First-principles data

Compound	Symmetry	Case	Theory	Remark	Result
HfCoNiIn	F-43m	iron substituting for nickel (FeNi), site fraction 1/8	DFT (r2SCAN)	-	lattice parameter a 6.255 Å; average of the 8 shortest interatomic distances from the doping site 2.687 Å; relative variation of the volume per atom -0.143 %
InGa5P6	R3	Si substituting for In, 1 in 4	DFT (r2SCAN)	doubtful: the k-mesh, or the interpolation on it, may be too coarse	lattice parameter a 6.742 Å; cell length c 19.05 Å
Zr2Pt2AlBi	Fdd2	-	DFT (r2SCAN)	-	lattice parameter a 9.000 Å; cell parameter along the b axis 9.006 Å; cell length c 12.70 Å
Ga5Al2PAs6	I-4m2	-	DFT (r2SCAN)	-	lattice parameter a 3.991 Å; cell length c 39.44 Å
Ba4SrTe5	Fmmm	arsenic substituting for tellurium (AsTe) (next to 5 Ba and 1 Sr), site fraction 1/15	DFT (r2SCAN)	-	lattice parameter a 6.985 Å; cell parameter along the b axis 6.970 Å; cell length c 34.88 Å; average of the 6 shortest interatomic distances from the doping site 3.427 Å; relative variation of the volume per atom -0.956 %
Ca2Zn3GaGe4	C222	mercury substituting for zinc (HgZn) (4-fold site), site fraction 1/9	DFT (r2SCAN)	-	lattice parameter a 6.218 Å; cell parameter along the b axis 6.164 Å; cell length c 10.41 Å; average of the 4 shortest interatomic distances from the doping site 2.748 Å; relative variation of the volume per atom 1.731 %
Sr2Pd3AlSi4	C222	silver substituting for palladium (AgPd) (5-fold site), site fraction 1/9	DFT (r2SCAN)	-	lattice parameter a 5.966 Å; cell parameter along the b axis 5.974 Å; cell length c 10.57 Å; average of the 5 shortest interatomic distances from the doping site 2.610 Å; relative variation of the volume per atom 1.001 %
kagome metal potassium vanadium antimonide	-	bismuth substituting for antimony (Bi_Sb) (6-fold site), site fraction 1/15	DFT (r2SCAN)	-	lattice parameter a 5.480 Å; cell length c 9.197 Å; average of the 6 shortest interatomic distances from the doping site 2.771 Å; relative variation of the volume per atom 0.673 %
NiMn	P2/m	-	DFT (PBEsol)	doubtful	lattice parameter a 4.300 Å; cell parameter along the b axis 2.492 Å; cell length c 6.068 Å; density ρ 8.706 g/cc; mean NN distance 2.463 Å; average nearest-neighbor distance around Mn (CN = 12) 2.484 Å
PtPd3Sb	C2/m	gold substituting for palladium (AuPd) (next to 6 Pd, 1 Pt and 5 Sb), site fraction 1/18	DFT (PBEsol)	-	lattice parameter a 8.785 Å; cell parameter along the b axis 4.032 Å; cell length c 9.047 Å; average of the 12 shortest interatomic distances from the doping site 2.915 Å; relative variation of the volume per atom 0.813 %
Ca3Zn	Cmcm	zirconium substituting for calcium (ZrCa) (6-fold site), site fraction 1/18	DFT (PBEsol)	-	lattice parameter a 3.983 Å; cell parameter along the b axis 12.81 Å; cell length c 9.829 Å; average of the 2 shortest interatomic distances from the doping site 2.751 Å; relative variation of the volume per atom -3.989 %
Mg4Pt5Al	P4/mmm	-	DFT (r2SCAN)	-	lattice parameter a 2.940 Å; cell length c 17.66 Å; density ρ 11.96 g/cc; mean NN distance 2.695 Å; minimum distance between any two atoms 2.609 Å